KNaCeSe3 (space group P21/m, No. 11); r2SCAN+rVV10; VB1–VB2 splitting: 0.00 eV
Ni8Ir2Zn (space group C2/m, No. 12); r²SCAN; saturation magnetization: 0.58 T; spin polarization P at the Fermi energy: -57 %
NiSBr (space group Pmmn, No. 59); r2SCAN+rVV10; N(E_F): 0.50 per eV per atom
Y3ScO4Br4 (space group Amm2, No. 38); r2SCAN+rVV10; ΔE_f: -3.2 eV/atom